Simulation summary

- SiO2 (P3121), α-quartz prototype, biaxial tensile loading, ε_xx = ε_yy, σ_zz = 0, z ⊥ (11-20): r2SCAN meta-GGA length of the most stretched Si–O bond at 6% biaxial strain 1.626 Å, length of the most stretched Si–O bond at 6.5% biaxial strain 1.629 Å, length of the most stretched Si–O bond at 7% biaxial strain 1.633 Å, length of the most stretched Si–O bond at 8% biaxial strain 1.639 Å, length of the most stretched Si–O bond at 10% biaxial strain 1.654 Å, length of the most stretched Si–O bond at 12% biaxial strain 1.670 Å